clean ruthenium (0001) surface, reaction Hf(NMe2)4 → C8H23HfN4* + H* (by C-H scission; Hf(NMe2)4 = tetrakis(dimethylamido)hafnium) at a full inhibitor layer of butyl(dimethylamino)dimethylsilane (bound by SiMe2(nBu)(NMe2) → SiC8H20N* + ½ H2; 1.9 per nm²), less one molecule per cell,, 1.57 nm² cell, gas at 10 Pa by transition-state theory on r2SCAN+rVV10 (remark: not checked against measurements; a higher saddle may lie on the way; an unconfirmed saddle; no path to this product was searched; the inhibitors move aside, over an unknown barrier; with estimated vibrations) => log10 of the net rate per site in s⁻¹, ignoring competing reactions (150 °C) 4.1, log10 of the net rate per site in s⁻¹, ignoring competing reactions (250 °C) 4.1, log10 of the net rate per site in s⁻¹, ignoring competing reactions (350 °C) 4.0
bare amorphous HfO2, reaction Mo(CO)6 → Mo(CO)5* + CO, 1.19 nm² cell, gas at 10 Pa by transition-state theory on ωB97M-V//r2SCAN+rVV10 (remark: r2SCAN+rVV10 missed its lab check on sticking probabilities; one patch of a glass that a learned potential made) => log10 of the net rate per site in s⁻¹, ignoring competing reactions (150 °C) 0.4, log10 of the net rate per site in s⁻¹, ignoring competing reactions (250 °C) 0.3, log10 of the net rate per site in s⁻¹, ignoring competing reactions (350 °C) 0.1, log10 of the net rate per site in s⁻¹, ignoring competing reactions (450 °C) 0.0
clean tungsten (110) surface, reaction [C6H5FN]* + HfCl4 → Cl* + [C6H5FN]HfCl3* at a full inhibitor layer of FC6H4NH2 (bound by FC6H4NH2 → C6H5NF* + ½ H2; 2.7 per nm²), 1.48 nm² cell, gas at 10 Pa by transition-state theory on rev-vdW-DF2//r2SCAN+rVV10 (remark: not checked against measurements; an unconfirmed saddle; other bonds change too; the product can fall back, so it assumes a further step that takes 1 s; the true top may be higher; with estimated vibrations) => log10 of the net rate per site in s⁻¹, ignoring competing reactions (150 °C) 4.2
OH-terminated amorphous SiO2 (4.1 OH nm⁻²), reaction AlHMe2 → AlC2H6* + H* (AlHMe2 = hydridodimethylaluminium) at a full inhibitor layer of (dimethylamino)trimethylsilane (bound by SiMe3(NMe2) + H* → SiC3H9* + C2H7N; 2.8 per nm²), less one molecule per cell,, 1.45 nm² cell, gas at 10 Pa by transition-state theory on HSE06-D3(BJ)//r2SCAN+rVV10 (remark: not checked against measurements; one patch of a glass that a learned potential made; the product can fall back, so it assumes a further step that takes 1 s; the slab has a lower form; with estimated vibrations) => log10 of the net rate per site in s⁻¹, ignoring competing reactions (150 °C) -0.4, log10 of the net rate per site in s⁻¹, ignoring competing reactions (250 °C) -1.6, log10 of the net rate per site in s⁻¹, ignoring competing reactions (350 °C) -3.6
pristine TiN(100), reaction [C6H6N]* + Mo(MeCp)(CO)2(NO) → [C6H6N]Mo(MeCp)(CO)(NO)* + CO (Mo(MeCp)(CO)2(NO) = dicarbonyl(methylcyclopentadienyl)(nitrosyl)molybdenum) at a full inhibitor layer of aniline (bound by aniline → C6H6N* + ½ H2; 4.5 per nm²), less one molecule per cell,, 1.78 nm² cell, gas at 10 Pa by transition-state theory on r2SCAN+rVV10 (remark: not checked against measurements; from a constrained structure, not a true saddle; its electronic state is in doubt; with estimated vibrations) => log10 of the net rate per site in s⁻¹, ignoring competing reactions (150 °C) -12.9, log10 of the net rate per site in s⁻¹, ignoring competing reactions (250 °C) -11.1, log10 of the net rate per site in s⁻¹, ignoring competing reactions (350 °C) -9.9
clean copper (111) surface, reaction Ru(tmm)(CO)3 → C7H5O3Ru* + H* (by C-H scission; Ru(tmm)(CO)3 = tricarbonyl(trimethylenemethane)ruthenium), 0.88 nm² cell, gas at 10 Pa by transition-state theory on optB88-vdW//r2SCAN+rVV10 (remark: r2SCAN+rVV10 missed its lab check on sticking probabilities; a lower, reacted state exists; assumes that the H is carried off) => log10 of the net rate per site in s⁻¹, ignoring competing reactions (150 °C) -6.5, log10 of the net rate per site in s⁻¹, ignoring competing reactions (250 °C) -5.4, log10 of the net rate per site in s⁻¹, ignoring competing reactions (350 °C) -4.6, log10 of the net rate per site in s⁻¹, ignoring competing reactions (450 °C) -4.0